With PBEsol, we obtain for a neutral Bi-on-Te antisite (site 3 of 3) in Sn4BiTe5 (R-3m) (30-atom cell) (remark: doubtful: it relaxed to a cell whose proportions differ from the given one's by over 8%) a density of states within about 0.4 eV of the Fermi level of 0.383 states/eV per atom.

Calculations on the Al2InTi3(110) surface (P4/mmm, no. 123) (4.0 Å film) with r2SCAN+SOC yield a work function of 4.08 eV.

With r2SCAN, we obtain for Al substituting for Fe in FeSO4 (Pnma) (1 in 8) a lattice constant a of 8.663 Å, a lattice constant b of 6.754 Å, a lattice constant c of 4.781 Å, a mean distance from the doped site to its 6 nearest neighbours of 1.934 Å and a change in volume per atom of -1.319 %.

With r2SCAN, we obtain for the SnZnRh(110) surface (F-43m, no. 216) (4.3 Å film) a work function of 4.54 eV.

Calculations on Ga-site Cd (CdGa) (site 2 of 2) in Ga2In3AsSb4 (C2, no. 5) (1 in 6) with optPBE-vdW yield a calculated gap between filled and empty levels of 0.000 eV.

Calculations on a neutral Au monovacancy (VAu) (3-fold site) in Au6Sr2Ge3 (P31m, no. 157) (33-atom cell) with HSE06 yield a density of states within about 0.4 eV of the Fermi level of 0.355 states/eV per atom.

With PBEsol, we obtain for PdPt3Co4 (P4/mmm, no. 123) a density of states within about 0.4 eV of the Fermi level of 1.184 states/eV per atom, a spin polarisation near the Fermi level of -59.31 %, a shear modulus (Hill average) of 121.9 GPa, a Young's modulus (Hill average) of 313.3 GPa, an elastic constant C11 of 464.6 GPa and an elastic constant C12 of 107.7 GPa.

With SevenNet-0 (machine-learned potential), we obtain for Fe2Co7Si3 (Immm) a bulk modulus of 195 GPa.

Calculations on Zn2HgTe3 (Cc, no. 9) with r2SCAN-L yield a hole mass (harmonic mean over directions) of 0.155 m_e.

Calculations on a (11-20) slab of Ba2NH (barium hydride nitride) (P-3m1, no. 164) (5.8 Å film) with WC yield an electron affinity of 1.21 eV.

Calculations on the Ga2In3Te3Se2(100) surface (I4/mmm, no. 139) (4.2 Å film) with PBEsol yield a calculated band gap of 0.00 eV.

Calculations on Al2Ag2SSe3 (C2, no. 5) with HSE06 yield a lattice constant a of 12.25 Å, a lattice constant b of 5.976 Å, a lattice constant c of 5.904 Å, a density of 4.691 g/cm³, a mean distance to the nearest neighbour of 2.391 Å and a β of the conventional cell of 118.1 °.

Calculations on Ni-site Au (AuNi) in ZnNi2Mn (Fm-3m, no. 225) (1 in 16) with r2SCAN yield a density of states within about 0.4 eV of the Fermi level of 0.399 states/eV per atom, a spin polarisation near the Fermi level of -23.03 %, a net spin moment of the cell of 40.23 μB and a largest spin moment on one atom of 3.775 μB.

Calculations on the (100) surface of Rb2PdSSe (Cmc21) (3.7 Å film) with HSE06 yield a surface energy of 0.43 J/m2.

Calculations on AgMnSnSe4 (Imma) with PBEsol yield a lattice constant a of 7.502 Å, a lattice constant b of 7.798 Å and a lattice constant c of 10.95 Å.

With r2SCAN, we obtain for AlMg3 (Fmmm, no. 69) a volume of 20.6 Å³/atom.

Calculations on a neutral Mn monovacancy (VMn) in Co3MnSe4 (P-43m, no. 215) (32-atom cell) with PBEsol+DMFT yield a largest lasting moment of a d shell in the paramagnet of 3.636 μB and a largest instantaneous moment of a d shell of 3.819 μB.

Calculations on a neutral P monovacancy (VP) (site 1 of 7) in Mo2W2Ta3P7 (P3m1, no. 156) (42-atom cell) with r2SCAN+SOC yield a density of states within about 0.4 eV of the Fermi level of 0.405 states/eV per atom.

Calculations on the (10-10) surface of CdSnS2 (P63mc) (14.1 Å film) with PBEsol (remark: doubtful: the cells may differ in a second way, such as a distortion that only some of them made, so their differences needn't come from the stated change) yield a calculated smallest direct gap of 1.006 eV.

Calculations on Ta-site In (InTa) (site 1 of 2) in 6R-tantalum disulphide (R3m, no. 160) (1 in 8) with HSE06 (remark: doubtful: it includes the strain energy of another functional's geometry) yield a substitution energy of 2.85 eV.

With HSE06, we obtain for a freestanding sheet of CuI (copper monoiodide) an electron affinity of 2.15 eV.

With r2SCAN+rVV10, we obtain for a freestanding sheet of TaSe2 (tantalum(IV) selenide) (P-6m2, no. 187) (4 layers) a density of states within about 0.2 eV of the Fermi level of 0.770 states/eV per atom.

With r2SCAN, we obtain for a neutral Au monovacancy (VAu) (next to 2 Au, 8 Pd and 2 Sc) in Au5Pd5Sc2 (C2/m, no. 12) (36-atom cell) a density of states within about 0.4 eV of the Fermi level of 0.314 states/eV per atom.

With r2SCAN, we obtain for a neutral Cl monovacancy (VCl) in K5F4Cl (R-3m, no. 166) (40-atom cell) a net spin moment of the cell of 1 μB and a largest spin moment on one atom of 0.017 μB.